Simulation summary

compound  system  method  ionization energy [eV]  lab value
monoclinic GaTe  2D slab, 1 layer  r2SCAN+D3(BJ)  5.2  GaTe (C2/m): ionisation energy = 4.95 eV